We ran r²SCAN on an O atom (bonded to 1 In, 1 Ga and 1 Zn; 3.02 Å from the defect) at an O vacancy holding one H (charge -1; as H on metal; the missing O was bonded to 1 Ga and 2 Zn; nearest metals Zn at 1.8 Å, Zn at 2.5 Å, Ga at 2.7 Å, Zn at 3.4 Å and Ga at 3.8 Å) in amorphous InGaZnO₄ with a low mass density of 5.53 g cm⁻³ (remark: such values missed their lab check; a learned potential made the glass; metals trap two of the electrons, and in HSE06 such forms are almost never as stable as charge +1) and found that its C_Q (e²qQ/h) of ¹⁷O is 4.69 MHz and its electric-field-gradient (EFG) asymmetry η is 0.28.